At the DFT-r2SCAN level, CaYMg₂ (#225) shows an ε′(633 nm) of -3.3 and an ε2 at 633 nm of 9.8.
At the DFT-r2SCAN level, Mg₂Zn₂Ga₇ (#12) shows a shear modulus of 20.2 GPa, a Young's modulus E of 54.1 GPa, a Poisson ratio (ν) of 0.34, a ρ_calc of 5.46 g/cm³, a bulk modulus of 55.7 GPa and a universal anisotropy of 1.6.
At the DFT-r2SCAN level, BaSr2RhIn (P4/mmm) shows an electron count per formula unit in the interstitial region of 0.19.
At the DFT-r2SCAN level, BaAu₃Zn₂ (#63) shows a bare plasma frequency ωpl of 3.75 eV, a square root of the mean-square Fermi velocity of 5.75 ×10⁵ m/s, a bulk resistivity × electron mean free path of 22.0 ×10⁻¹⁶ Ω m², a plasma frequency along the direction where it is lowest of 3.00 eV, a maximum plasma energy ħω_p of 4.30 eV and an electrical resistivity times electron mean free path (ρ·λ) for transport along the best axis of 17.7 ×10⁻¹⁶ Ω m².
According to DFT-r2SCAN, MnFeGe (#59) has an elastic modulus c11 of 132 GPa, an elastic modulus c12 of 88.6 GPa, an elastic modulus c13 of 88.8 GPa, an elastic modulus c22 of 231 GPa, an elastic modulus c23 of 49.6 GPa and an elastic modulus c33 of 247 GPa.
At the DFT-r2SCAN level, Sr₂Zn₅Sn₃ (#99) shows an imaginary dielectric function ε2 (interband only) at 0.5 eV of 24, an imaginary dielectric function ε2 (interband only) at 0.75 eV of 26, an imaginary dielectric function ε2 (interband only) at 1 eV of 21, an imaginary dielectric function ε2 (interband only) at 1.25 eV of 21, an imaginary dielectric function ε2 (interband only) at 1.5 eV of 23 and an imaginary dielectric function ε2 (interband only) at 2 eV of 24.
At the r2SCAN+rVV10 level, C24H28B2CaN16O2 (P-1) shows an elastic modulus c45 of -1.7 GPa, an elastic modulus c46 of -1.5 GPa and an elastic modulus c56 of -4.7 GPa.
At the DFT-r2SCAN level, SrMg₂Pt (#63) shows a hyperbolic window width of 0.00 eV and an average interband ε₂ between 800 and 2500 nm of 32.
At the DFT-r2SCAN level, Zr₂AlC (#166) shows an Al quadrupolar coupling constant CQ (absolute value) of 20.0 MHz, a position of the highest-frequency peak in the aluminum NQR spectrum of 6.00 MHz, an EFG Vzz (C) of 0.06 ×10²¹ V/m² and a η of the EFG at C of 0.00.
According to DFT-r2SCAN, ZrAgAu₆ (#12) has a K0 of 145 GPa.
At the r2SCAN+U level, CeB₂O₄Br (#2) shows an energy above the convex hull of 0.0 meV/atom and a ρ_calc of 4.55 g/cm³.
At the r2SCAN+U level, Rb₃Zn₂VF₉ (#164) shows a 4p-projected electron count per Rb site in the occupied bands of 6.0, a VBM-referenced center of mass of the occupied Rb 4p partial DOS of -10.98 eV, a 3d-projected electron count per Zn site in the occupied bands of 10, a VBM-referenced center of mass of the occupied Zn 3d partial DOS of -6.59 eV, a 3d-projected electron count per V site in the occupied bands of 3.4 and a VBM-referenced center of mass of the occupied V 3d partial DOS of -0.69 eV.
According to DFT-r2SCAN, YCoC2 (Cc) has a 4d-projected electron count per Y site in the occupied bands of 1.9, a centroid of the occupied Y 4d PDOS (EF = 0) of -3.80 eV, a 3d-projected electron count per Co site in the occupied bands of 7.8, a centroid of the occupied Co 3d PDOS (EF = 0) of -1.98 eV, a 2p-projected electron count per C site in the occupied bands of 3.3 and a centroid of the occupied C 2p PDOS (EF = 0) of -5.26 eV.
According to DFT-r2SCAN, BaPtAgSn₂ (#129) (remark: metallic, and in good metals electrons carry most of the heat) has a Pugh's ratio B/G of 2.54, a longitudinal sound velocity vL of 3.54 km s⁻¹, a vt of 1.80 km s⁻¹, an average elastic wave velocity vm of 2.01 km s⁻¹, a ΘD of 204 K and a minimum lattice contribution to the thermal conductivity of 0.46 W m-1 K-1.
According to r2SCAN shifted to the HSE06 gap, CaGeO₃ wollastonite has a refractive index at 589 nm for light polarized along b of 1.69, an index of refraction at 589 nm along a principal axis tilted 33° from a of 1.70 and a refractive index at 589 nm at 40° to the c axis of 1.74.
At the DFT-r2SCAN level, HfCoNiPt (#47) shows a free-carrier plasma energy without interband screening of 3.22 eV, a smallest principal Drude plasma energy ħω_p of 2.95 eV, a lowest bulk plasmon energy of 15.60 eV, a solar-weighted absorptance of an optically thick sample of 44 %, a daylight transmittance of a 10 nm film of 10 % and a hyperbolic window width of 0.00 eV.